DFT results

Within optB86b-vdW, Al3Ru2 [#139] is found to have an electronic density of states near the Fermi level (within about 0.4 eV) of 0.331 states/eV per atom.
Pt4Th3 [#148] was studied in r²SCAN, where its electronic density of states near the Fermi level (within about 0.4 eV) equals 0.618 states/eV per atom.
The point defect Ge_Ga in Ga6Ta10N [#162] (1 out of 12) was studied in HSE (remark: doubtful: the average over energy may be far from the value at the Fermi level itself, and can even change the other way), where its electronic density of states near the Fermi level (within about 0.4 eV) equals 0.278 states/eV per atom.
The neutral point defect V_Pt (next to 4 Ag and 8 Pt) in Ag5Pt3 [#123] (32-site supercell) was studied in HSE, where its electronic density of states near the Fermi level (within about 0.4 eV) equals 0.500 states/eV per atom.
As substituting for Ga in MnGaGe [P4/nmm] (1 in 8) was studied in PBEsol+SOC, where its electronic density of states near the Fermi level (within about 0.4 eV) equals 0.614 states/eV per atom, its total spin magnetic moment of the cell equals 10.49 μ_B, its max. atomic spin moment ms equals 1.617 μ_B and its highest atom-resolved orbital moment mL in absolute value equals 0.023 μ_B.
Within MS0, Ag2SnSbTe4 [P2/m] is found to have an electronic density of states near the Fermi level (within about 0.4 eV) of 0.319 states/eV per atom.
Within HSE, TaHf5C2 [#156] is found to have an electronic density of states near the Fermi level (within about 0.4 eV) of 0.548 states/eV per atom.
Within GGA-PBEsol, the neutral point defect V_Sc in Ni3IrSc2 [#166] (24-site supercell) is found to have an electronic density of states near the Fermi level (within about 0.4 eV) of 0.881 states/eV per atom.
Within GGA-PBEsol, Sr2Pt2AlGa3Si2 [C2] is found to have an electronic density of states near the Fermi level (within about 0.4 eV) of 0.391 states/eV per atom and a SrPtAl2Si–SrPtGa2Si mixing energy (I4mm endmembers as reference) of 3.786 meV per atom.
Within GGA-PBEsol, the point defect P_C (site 3 of 3) in V3Ti3C5N [#123] (1 out of 20) is found to have an electronic density of states near the Fermi level (within about 0.4 eV) of 0.470 states/eV per atom, an electron spin polarization in an energy window around EF of 1.39 %, a total spin magnetic moment of the cell of 0.521 μ_B and a max. atomic spin moment ms of 0.111 μ_B.
The point defect Zr_Sc in Pd3Sc3Mg2 [#193] (1 out of 12) was studied in HSE, where its electronic density of states near the Fermi level (within about 0.4 eV) equals 0.591 states/eV per atom.
Within TM, a neutral Mg-on-Ru antisite in MgRu2Ge2 [P4/mbm] (30-atom cell) is found to have an electronic density of states near the Fermi level (within about 0.4 eV) of 0.354 states/eV per atom.
The point defect Sn_Al (13-fold site) in Al2Ir [#157] (1 out of 36) was studied in GGA-PBEsol, where its electronic density of states near the Fermi level (within about 0.4 eV) equals 0.245 states/eV per atom.
Au substituting for Ag (next to 2 Ag, 5 Al and 5 Cu) in AgCu2Al [Pm] (25% Au) was studied in rSCAN, where its electronic density of states near the Fermi level (within about 0.4 eV) equals 0.255 states/eV per atom.
The point defect I_Se (site 2 of 3) in Sn4MgSe5 [#12] (1 out of 15) was studied in HISS, where its electronic density of states near the Fermi level (within about 0.4 eV) equals 0.124 states/eV per atom.
The point defect Ta_Nb (site 1 of 2) in ordered Nb2W2.5Mo0.5 [#123] (x_Ta = 25%) was studied in HSE12, where its electronic density of states near the Fermi level (within about 0.4 eV) equals 0.461 states/eV per atom.